Simulation summary

When ordered Mg0.5Zn0.5Se (P3m1, no. 156) is calculated with PET-MAD-S 1.6 (machine-learned potential), the bulk modulus is 53 GPa.
When hafnium palladium silicide (HfPd3Si5) (Imm2, no. 44) is calculated with r2SCAN, the formation energy is -0.3 eV per atom.
When titanium gallium platinum phosphide (TiGaPt10P2) (I4/mmm, no. 139) is calculated with PET-MAD-S 1.6 (machine-learned potential), the bulk modulus is 200 GPa.
We ran r2SCAN on BaPbCl4 (P4/mmm) and found that its hole mass (harmonic mean over directions) is 1.507 m_e, its shear modulus (Hill average) is 12.21 GPa, its Young's modulus (Hill average) is 33.03 GPa, its elastic constant C11 is 53.90 GPa and its elastic constant C12 is 33.79 GPa.
We ran PET-OMat-S (machine-learned potential) on Cr2PdTe6 (P-31m) and found that its volume is 26 Å³ per atom.
We ran HSE06+D3 on O (P4_2/mnm, no. 136) (remark: doubtful: two programs disagree under rVV10) and found that its lattice constant a is 4.604 Å, its mean distance to the nearest neighbour is 1.209 Å, its shortest distance from O to its first shell of neighbours is 1.209 Å and its longest distance from O to its first shell of neighbours is 1.209 Å.
We ran optPBE-vdW on Ba3Al2GeSi (C2/c, no. 15) and found that its density of states within about 0.4 eV of the Fermi level is 0.491 states/eV per atom and its energy relative to the Imm2 order is -0.269 meV/atom.
We ran PBEsol on gallium aluminum phosphide (GaAl5P6) (P31m, no. 157) (-0.5% uniaxial strain along [11-20]) and found that its lowest optical phonon at the zone centre (negative if imaginary) is 91.82 cm⁻¹, its mean electronic relative permittivity is 8.732 and its long-wavelength refractive index (mean over directions) is 2.955.
We ran mBEEF on VRuCoIn (P4mm) and found that its volume is 14 Å³ per atom.
When ordered Nb0.75Ta0.25Co (P4/mmm, no. 123) is calculated with MACE-MPA-0 (machine-learned potential) (remark: doubtful: it relaxed to a cell whose proportions differ from the given one's by over 8%), the elastic constant C11 is 238.9 GPa, the elastic constant C12 is 290.1 GPa, the elastic constant C13 is 160.4 GPa, the elastic constant C33 is 234.6 GPa and the elastic constant C44 is 35.02 GPa.
When PbCu2SiTe4 (I222, no. 23) (on the lattice of BaCu2SiTe4) is calculated with B1WC, the theoretical band gap is 1.2 eV.
We ran WC on magnesium tin telluride (Mg2SnTe4) (I-42m, no. 121) and found that its volume is 34 Å³ per atom.
We ran HSE06 on Sn2ZnCdTe4 (P3m1) and found that its theoretical smallest direct gap is 0.620 eV.
We ran MS2 on LiIrGe2O6 (R3, no. 146) (remark: doubtful: it includes the strain energy of another functional's geometry) and found that its formation energy is -1.5 eV per atom.
When MgV2O2F8 (C2/m) (at 1 GPa) is calculated with HSE06+D3, the volume is 14 Å³ per atom.
We ran HSE06 on Hf2ZrVMn2Si4 (Cm, no. 8) (+2.4% uniaxial strain along [010]) and found that its volume is 15 Å³ per atom.
When La2Sc2HfZrPt4 (C222) is calculated with OFR2, the formation energy is -1.0 eV per atom.
When cesium silver lanthanum chloride (Cs2AgLaCl6) (Fm-3m, no. 225) is calculated with WC, the theoretical band gap is 3.6 eV.
When cesium iridium sulfide (Cs4IrS4) (C2/m, no. 12) (+1.5% uniaxial strain along [100]) is calculated with revPBE0 (remark: not the ground state), the largest spin moment on one atom is 1.498 μB.
When TaSn3S2Se6 (P2/m, no. 10) is calculated with LDA (remark: doubtful: it includes the strain energy of another functional's geometry), the formation energy is -0.5 eV per atom.
When TiNbCo5Pt (Pmm2) is calculated with PET-OMat-S (machine-learned potential), the volume is 12 Å³ per atom.
When ordered ZnSe0.25S0.25Te0.5 (Fmm2, no. 42) is calculated with r2SCAN, the theoretical band gap is 1.5 eV.
When BeLi2SiTe4 (I-42m, no. 121) is calculated with PBEsol, the formation energy is -0.4 eV per atom.
When Ga4BPAs4 (Imm2) is calculated with HSE06, the theoretical band gap is 1.0 eV.